{"compound": "SrAlSnH", "space_group": "P3m1", "method": "PET-OMat-S (machine-learned potential)", "volume [Å³/atom]": 22.6}
{"compound": "ordered Zr0.5Ti0.5N(110) slab", "space_group": "P4/mmm", "system": "6.7 Å film", "method": "PBEsol", "electronic DOS in a window of about ±0.2 eV centered on the Fermi energy [states/eV per atom]": 0.421}
{"compound": "Bi2ScSbSe2Te4", "space_group": "Pm", "system": "sheet, 1 layer", "method": "LDA", "calculated bandgap [eV]": 0.93}
{"compound": "Cs2PbSnBr2Cl4", "space_group": "I4/mmm", "method": "r2SCAN", "electron effective mass m* [m0]": 0.19}
{"compound": "lanthanum copper oxyselenide (LaCuOSe)", "space_group": "P4/nmm", "system": "(100)-oriented surface, 4.0 Å film", "method": "RPBE", "electron affinity χ [eV]": 2.42}
{"compound": "ordered W0.75Mo0.25S0.25Se1.75", "space_group": "P3m1", "system": "neutral Se on the W site (site 1 of 3), 36-atom cell", "method": "rev-vdW-DF2", "average outward movement of the atoms coordinating the defect site [Å]": 0.139, "maximum displacement of a host atom from its unrelaxed position [Å]": 0.223}
{"compound": "CuAl2-type iron hemiboride(101) slab", "system": "6.4 Å film", "method": "PBE", "electronic DOS in a window of about ±0.2 eV centered on the Fermi energy [states/eV per atom]": 0.697, "DOS spin polarization near E_F [%]": -28.15, "maximum spin magnetic moment on a single atom [μB]": 2.757}
{"compound": "ZrPtS2Se2", "space_group": "Pm", "method": "rev-vdW-DF2", "E_form [eV atom⁻¹]": -0.91}
{"compound": "SnSeTe(11-20) slab", "space_group": "P3m1", "system": "6.2 Å film", "method": "PBE", "remark": "doubtful: it includes the strain energy of another functional's geometry", "surface energy σ [J/m²]": 0.33}
{"compound": "ordered In0.5Al0.5P0.5As0.5", "space_group": "R3m", "method": "PBE", "E_form [eV atom⁻¹]": -0.36}
{"compound": "Zr2TiSnN4Cl4", "space_group": "Fmm2", "system": "neutral Zr interstitial, 36-atom cell, from the pure elements", "method": "optB88-vdW", "remark": "doubtful: it includes the strain energy of another functional's geometry", "formation enthalpy [eV]": -2.28}
{"compound": "HfTaSi", "space_group": "Fmmm", "method": "SevenNet-l3i5 (machine-learned potential)", "E_form [eV atom⁻¹]": -0.63}
{"compound": "Sn3GeO4", "space_group": "P21", "method": "PBE0@PBE", "calculated lowest direct band-gap energy E_dir [eV]": 2.879}
{"compound": "SnGeSi22", "space_group": "P1", "method": "GFN1-xTB (tight binding)", "volume [Å³/atom]": 22.4}
{"compound": "MgZnGe2O6", "space_group": "R3", "system": "neutral Ge-on-Zn antisite, 40-atom cell, from the pure elements", "method": "MACE-MPA-0 (machine-learned potential)", "formation enthalpy [eV]": 1.83}
{"compound": "Al2ZrO5", "space_group": "Cmcm", "method": "PBEsol", "E_form [eV atom⁻¹]": -3.16}
{"compound": "HfGeO4", "space_group": "I41/a", "system": "(001) surface, 7.9 Å film", "method": "MACE-MPA-0 (machine-learned potential)", "surface energy σ [J/m²]": 0.89}
{"compound": "BaCaRuO4", "space_group": "I4mm", "method": "SevenNet-l3i5 (machine-learned potential)", "volume [Å³/atom]": 14.5}
{"compound": "Ta2VC3", "space_group": "Immm", "method": "PBEsol", "lowest optical phonon frequency at Γ (imaginary shown as negative) [cm⁻¹]": 144.5}
{"compound": "HfSeTe", "system": "sheet", "method": "PBEsol", "remark": "doubtful", "workfunction [eV]": 4.81}
{"compound": "YSiGeTaO8", "space_group": "I-4", "method": "SevenNet-0 (machine-learned potential)", "Hill-averaged shear modulus G_H [GPa]": 57.82, "E_Hill [GPa]": 156.9, "elastic stiffness c11 [GPa]": 302.5, "elastic stiffness c12 [GPa]": 192.9, "elastic stiffness c13 [GPa]": 112.5, "elastic stiffness c33 [GPa]": 240.2}
{"compound": "InAl2P3", "space_group": "P3m1", "system": "neutral vacant Al site (site 2 of 2), 24-atom cell", "method": "PBEsol", "remark": "doubtful", "total spin moment m_s of the cell [μB]": 0.128, "maximum spin magnetic moment on a single atom [μB]": 0.016}
{"compound": "PdPtSe2S2", "space_group": "P-1", "method": "r2SCAN", "electron effective mass m* [m0]": 0.61}
{"compound": "GeSi2N4", "space_group": "Cc", "system": "Sb atom occupying a Ge lattice site, 1 in 4", "method": "r2SCAN", "total spin moment m_s of the cell [μB]": 1, "maximum spin magnetic moment on a single atom [μB]": 0.191}